Calculated properties

Calculations on SiC (space group P63/mmc, hexagonal) with GGA-PBE (remark: doubtful: it includes the strain energy of another functional's geometry) yield an energy relative to the P3m1 structure of 779.3 meV/atom.